A S vacancy (VS) in BaBiBS4 (space group No. 12) (on the 4i (0.34, 0, 0.95) site) was studied in DD-RSH-CAM (remark: further charges may be stable), where its trap level Et − Ev (2+/0) equals 2.06 eV, its trap depth Ec − Et (2+/0) equals 1.21 eV, its trap level Et − Ev (0/2−) equals 2.12 eV and its trap depth Ec − Et (0/2−) equals 1.14 eV.